Calculated properties

Calculations on Ba5Sb2 in C2/c with r²SCAN+rVV10 yield an average Ba Bader charge of 0.79 e and an average Sb Bader charge of -1.97 e.
With r²SCAN, we obtain for HfY<sub>2</sub>P<sub>3</sub> in No. 139 an average Y Bader charge of 1.79 e, an average Hf Bader charge of 1.91 e and an average P Bader charge of -1.83 e.
Calculations on La3Pd2Al4 in C2/m with r²SCAN yield an average La Bader charge of 1.38 e, an average Pd Bader charge of -1.75 e and an average Al Bader charge of -0.16 e.
Calculations on C14H28CoN2O12 in P-1 with r²SCAN+U+rVV10 yield an average N Bader charge of -1.34 e, an average H Bader charge of 0.40 e, an average Co Bader charge of 1.44 e, an average C Bader charge of 0.39 e and an average O Bader charge of -1.28 e.
With r²SCAN+rVV10, we obtain for Sn<sub>2</sub>La<sub>6</sub>SbTe<sub>3</sub> in No. 12 an average La Bader charge of 1.55 e, an average Sn Bader charge of -1.78 e, an average Sb Bader charge of -1.66 e and an average Te Bader charge of -1.35 e.
Calculations on SrLa(BO3)2 in C2/c with r²SCAN yield an average Sr Bader charge of 1.69 e, an average La Bader charge of 2.27 e, an average B Bader charge of 2.41 e and an average O Bader charge of -1.46 e.
With r²SCAN+rVV10, we obtain for Pu<sub>2</sub>CeK<sub>3</sub>S<sub>6</sub> in No. 12 an average K Bader charge of 0.80 e, an average Ce Bader charge of 1.87 e, an average Pu Bader charge of 1.83 e and an average S Bader charge of -1.32 e.
Calculations on TlCdN<sub>3</sub>O<sub>6</sub> in No. 146 with r²SCAN yield an average Tl Bader charge of 0.90 e, an average Cd Bader charge of 1.32 e, an average N Bader charge of 0.48 e and an average O Bader charge of -0.61 e.
Calculations on WCdLiF<sub>8</sub> in No. 82 with r²SCAN+U yield an average Li Bader charge of 0.92 e, an average Cd Bader charge of 1.56 e, an average W Bader charge of 3.19 e and an average F Bader charge of -0.71 e.
Calculations on Fe<sub>2</sub>YP<sub>2</sub> in No. 139 with r²SCAN yield an average Y Bader charge of 1.72 e, an average Fe Bader charge of 0.10 e and an average P Bader charge of -0.96 e.
With r²SCAN, we obtain for Zr<sub>3</sub>Sc<sub>4</sub>O<sub>12</sub> in No. 2 an average Sc Bader charge of 2.12 e, an average Zr Bader charge of 2.67 e and an average O Bader charge of -1.37 e.
With r²SCAN+rVV10, we obtain for IrBaAs in No. 198 an average Ba Bader charge of 1.27 e, an average Ir Bader charge of -0.92 e and an average As Bader charge of -0.36 e.
With r²SCAN, we obtain for Zn<sub>6</sub>TiZr in No. 187 an average Zr Bader charge of 1.34 e, an average Ti Bader charge of 1.27 e and an average Zn Bader charge of -0.44 e.
With r²SCAN, we obtain for LaPd2In in Pmma an average La Bader charge of 1.53 e, an average Pd Bader charge of -0.67 e and an average In Bader charge of -0.18 e.
Calculations on Tl2BaCeF8 (thallium barium cerium fluoride) in Pmmm with r²SCAN yield an average Tl Bader charge of 0.90 e, an average Ba Bader charge of 1.73 e, an average Ce Bader charge of 2.65 e and an average F Bader charge of -0.77 e.
With r²SCAN+rVV10, we obtain for Hf<sub>2</sub>LiNa<sub>3</sub>Te<sub>6</sub> in No. 12 an average Na Bader charge of 0.85 e, an average Li Bader charge of 0.90 e, an average Hf Bader charge of 1.91 e and an average Te Bader charge of -1.21 e.
With r²SCAN, we obtain for YScB<sub>2</sub>O<sub>6</sub> in No. 148 an average Y Bader charge of 2.34 e, an average Sc Bader charge of 2.19 e, an average B Bader charge of 2.42 e and an average O Bader charge of -1.56 e.
With r²SCAN, we obtain for NiTa<sub>4</sub>As in No. 97 an average Ta Bader charge of 0.67 e, an average Ni Bader charge of -1.21 e and an average As Bader charge of -1.48 e.
With r²SCAN+U, we obtain for FeRuO4 in P21/c an average Fe Bader charge of 1.97 e, an average Ru Bader charge of 2.17 e and an average O Bader charge of -1.03 e.
With r²SCAN, we obtain for Ag<sub>3</sub>CuSc<sub>2</sub> in No. 99 an average Sc Bader charge of 1.57 e, an average Cu Bader charge of -0.68 e and an average Ag Bader charge of -0.82 e.
Calculations on CaCsICl<sub>2</sub> in No. 123 with r²SCAN+rVV10 yield an average Cs Bader charge of 0.86 e, an average Ca Bader charge of 1.57 e, an average I Bader charge of -0.76 e and an average Cl Bader charge of -0.83 e.
With r²SCAN, we obtain for CaC<sub>2</sub> in No. 166 an average Ca Bader charge of 1.57 e and an average C Bader charge of -0.79 e.
Calculations on Al<sub>6</sub>Pd<sub>5</sub> in No. 71 with r²SCAN yield an average Pd Bader charge of -2.10 e and an average Al Bader charge of 1.75 e.
With r²SCAN, we obtain for AlZnIrLa in No. 160 an average La Bader charge of 1.49 e, an average Ir Bader charge of -2.82 e, an average Zn Bader charge of -0.32 e and an average Al Bader charge of 1.65 e.
With r²SCAN, we obtain for TiSiS in P4/nmm an average Ti Bader charge of 1.57 e, an average Si Bader charge of -0.49 e and an average S Bader charge of -1.08 e.
Calculations on KGeNbO<sub>5</sub> in No. 15 with r²SCAN yield an average K Bader charge of 0.85 e, an average Ge Bader charge of 2.49 e, an average Nb Bader charge of 2.94 e and an average O Bader charge of -1.26 e.
With r²SCAN, we obtain for InEuF<sub>6</sub> in No. 225 an average Eu Bader charge of 2.36 e, an average In Bader charge of 2.25 e and an average F Bader charge of -0.77 e.
With r²SCAN, we obtain for fcc Cu an average Cu Bader charge of 0.00 e.
Calculations on C<sub>14</sub>H<sub>10</sub>Hg<sub>2</sub>S<sub>2</sub> in No. 2 with r²SCAN+rVV10 yield an average Hg Bader charge of 0.60 e, an average C Bader charge of -0.16 e, an average H Bader charge of 0.05 e and an average S Bader charge of 0.26 e.
Calculations on InAgY<sub>2</sub> in No. 225 with r²SCAN yield an average Y Bader charge of 1.56 e, an average Ag Bader charge of -1.35 e and an average In Bader charge of -1.76 e.
With r²SCAN, we obtain for Cs<sub>2</sub>C<sub>2</sub>O<sub>4</sub> in No. 14 an average Cs Bader charge of 0.90 e, an average C Bader charge of 1.71 e and an average O Bader charge of -1.31 e.
Calculations on Ni<sub>2</sub>Ti<sub>4</sub>As<sub>3</sub> in No. 38 with r²SCAN yield an average Ti Bader charge of 1.20 e, an average Ni Bader charge of -0.28 e and an average As Bader charge of -1.41 e.